First-principles data

Crystal	Symmetry	Functional	Remark	Result
SrSi2	P63/mmc	LDA	-	near-Fermi-level density of states (DOS, window half-width ≈ 0.4 eV) 0.367 states/eV per atom
Na2Cu2ZrS4	C2/m	PBEsol	without LO-TO splitting	highest-frequency Γ mode without LO–TO splitting 332 cm-1
VCo3	Pm-3m	HISS	-	near-Fermi-level density of states (DOS, window half-width ≈ 0.4 eV) 0.325 states/eV per atom
CaZnPH	R-3m	PBEsol on HSE06 bands with spin–orbit coupling	-	orientation-averaged electron mobility at 300 K 160.8 cm2/V·s; electron mobility perpendicular to the c axis at 300 K 170.2 cm2/V·s; electron mobility μe in the c direction at 300 K 141.9 cm2/V·s; p-type carrier mobility at 300 K (orientational average) 270.9 cm2/V·s; μh in the basal plane at 300 K 259.4 cm2/V·s; μh,c (300 K) 294.1 cm2/V·s
Mg6Ga3Si2Ge	C2	r2SCAN	-	volume per atom 19 Å3/atom
K2AcAlSe4	P2/m	r2SCAN	-	orientationally averaged effective hole mass (harmonic average) 0.455 m_0
MnRe3Ga4Si4	I4mm	GAM	-	volume per atom 13 Å3/atom
CsHgBiF6	P3	HSE06	-	computed minimum direct energy gap 4.723 eV